Computed values

tetragonal CaY2Se4 in I41/amd by DFT-PBE -> unit cell dimension a 8.505 Å, unit-cell edge length c 12.02 Å
orthorhombic TiHfSi2 in Pmn21, (100) slab, 7.4 Å thick layer by DFT (LDA) -> electron work function 4.03 eV
monoclinic HZO (HfZrO4) in Pc, neutral O monovacancy (site 1 of 4), vs. pure elements, 24 atoms/cell by DFT-PBE (remark: doubtful: it includes the strain energy of another functional's geometry) -> defect formation enthalpy ΔHf 6.19 eV
HfTe2 in Fd-3m, (001) surface, 14.1 Å film by DFT-PBE -> electron work function 4.98 eV
tetragonal ZnLaSbS in P4/nmm by AM05 -> mean density of states in a window of roughly ±0.4 eV centred on EF 0.126 states/eV per atom
orthorhombic ZrHfAs4 in Pmn21, (100) slab, 7.3 Å thick layer by MACE-MPA-0 (machine-learned potential) -> surface energy γ 1.17 J/m²
trigonal Zn4S3Se in P3m1, Cl dopant on a S site (site 1 of 3), 1 out of 12 by WC -> substitutional energy 1.93 eV
triclinic In4Al2P2As3Sb in P1 by DFT (r2SCAN) -> mean bond length at the In site for 4-fold coordination 2.653 Å
Sc3Al2N5 in C2/m, (100) surface, 10.4 Å film by DFT (r2SCAN) -> surface energy γ 2.03 J/m²
monoclinic SnGeBi4Te8 in C2/m by DFT (r2SCAN) -> electron effective mass 0.15 m0
orthorhombic PtTiSi2 in Pmn21, (100) slab, 8.0 Å thick layer by DFT-PBEsol -> electron work function 4.45 eV
BaAg2TiSe4 in I222, (001) surface, 8.4 Å film by PET-MAD-S 1.6 (machine-learned potential) -> surface energy γ 0.28 J/m²